Simulation summary

Task: estimate the r2SCAN+U result for ZnCr(BO3)2 (R-3, no. 148).
Answer: pressure coefficient of the band gap dE_g/dP 5.6 meV/GPa, calculated volume deformation potential of the band gap a_V -0.98 eV, calculated V(∂E_g^dir/∂V) -1.01 eV, slope of ln(magnetic moment) vs. ln(volume) 0.62 and hydrostatic bulk modulus 173 GPa

Q: What does r2SCAN+rVV10 give for Y6As3TeSe2 (C2/m, no. 12)?
A: The optical dielectric constant (real part, 633 nm) is 3.8 and the ε_2 at 633 nm is 1.5.

Q: What does r2SCAN meta-GGA give for Zr3Ni2In3 (P-62m, no. 189)?
A: The magnitude of the Ni quadrupole coupling constant is 5.57 MHz, the highest Ni NQR frequency is 2.78 MHz, the V_zz(In) is -8.66 ×10²¹ V/m², the EFG asymmetry (In) is 0.46, the magnitude of the In quadrupole coupling constant is 162 MHz and the highest In NQR frequency is 26.5 MHz.

Task: estimate the r2SCAN meta-GGA result for Ba2Cd(BO3)2 (C2/m, no. 12).
Answer: ⟨V_Bader⟩(Ba) 22.7 Å^3, ⟨V_Bader⟩(Cd) 14.0 Å^3, ⟨V_Bader⟩(B) 1.6 Å^3 and ⟨V_Bader⟩(O) 14.6 Å^3

Q: What does r2SCAN meta-GGA give for SrNi3P3 (Pm-3n)?
A: The number of 3d electrons per nickel atom in filled states is 8.8, the occupied Ni 3d band centre relative to E_F is -2.51 eV, the number of 3p electrons per phosphorus atom in filled states is 3.9 and the occupied P 3p band centre relative to E_F is -3.91 eV.

Task: estimate the r2SCAN meta-GGA result for HoNi4B (P6/mmm, no. 191).
Answer: elastic tensor component C11 290 GPa, elastic tensor component C12 109 GPa, elastic tensor component C13 122 GPa, elastic tensor component C33 328 GPa and elastic tensor component C44 76.7 GPa

Task: estimate the r2SCAN+rVV10 shifted to the HSE06 gap result for CmTlPo2 (R-3m, no. 166).
Answer: long-wavelength index of refraction 3.34, ion-clamped dielectric constant 11.2, refractive index at 589 nm 4.16, long-wavelength birefringence 0.050, 589 nm birefringence 0.529 and direct optical absorption onset E_onset at 1 μm⁻¹ 1.61 eV

Q: What does r2SCAN+rVV10 shifted to the HSE06 gap give for C26H34N2O4S4 (P-1, no. 2)?
A: The long-wavelength index of refraction is 1.99, the ion-clamped dielectric constant is 3.95, the refractive index at 589 nm is 2.30, the long-wavelength birefringence is 0.613, the 589 nm birefringence is 1.988 and the direct optical absorption onset E_onset at 1 μm⁻¹ is 1.86 eV.

Task: estimate the r2SCAN meta-GGA result for Na2Cu(CO3)(SO4) (P21/m, no. 11).
Answer: electron effective mass m_n* (density of states) 22 m₀, N_c at 300 K 2.7e+21 cm^-3, gap to the next-higher conduction band in the same spin channel 0.00 eV, energy separation to the opposite-spin conduction band minimum 2.94 eV, hole effective mass m_h* 2.3 m₀ and valence-band density-of-states effective mass 7.2 m₀

Task: estimate the HSE06 hybrid DFT result for CsCl4 (P21/c, no. 14).
Answer: calculated smallest valence-to-conduction band separation at the same k-point 3.82 eV and calculated E_gap with SO coupling 3.81 eV

Task: estimate the r2SCAN+U+rVV10 result for FrTlMnCl4 (P21/m, no. 11).
Answer: number of 6s electrons per thallium atom in filled states 1.9, occupied Tl 6s band center relative to the valence band maximum -3.20 eV, number of 6p electrons per thallium atom in filled states 0.8, number of 3d electrons per manganese atom in filled states 5.2, occupied Mn 3d band center relative to the valence band maximum -2.46 eV and number of 3p electrons per chlorine atom in filled states 5.6

Q: What does r2SCAN+rVV10 give for phosphammite ((NH4)2HPO4)?
A: The elastic tensor component C44 is 15.2 GPa, the elastic tensor component C55 is 8.8 GPa, the elastic tensor component C66 is 13.3 GPa, the elastic tensor component C15 is 0.2 GPa, the elastic tensor component C25 is -1.8 GPa and the elastic tensor component C35 is -3.6 GPa.

Task: estimate the r2SCAN meta-GGA result for Y3CuGe3 (C2/m, no. 12).
Answer: number of 4d electrons per yttrium atom in filled states 2.1, occupied Y 4d band centre relative to E_F -2.29 eV, number of 3d electrons per copper atom in filled states 9.7, occupied Cu 3d band centre relative to E_F -3.61 eV, number of 4s electrons per germanium atom in filled states 1.4 and occupied Ge 4s band centre relative to E_F -8.89 eV

Q: What does r2SCAN meta-GGA give for YbCuBi (P63/mmc)?
A: The ⟨V_Bader⟩(Yb) is 17.9 Å^3, the ⟨V_Bader⟩(Cu) is 18.7 Å^3 and the ⟨V_Bader⟩(Bi) is 34.7 Å^3.

Task: estimate the r2SCAN meta-GGA result for ScNbSnC (P63mc).
Answer: V/N 16.6 Å^3/atom

Q: What does r2SCAN meta-GGA give for LaAu2Sn2 (P21/m, no. 11)?
A: The V/N is 24.5 Å^3/atom.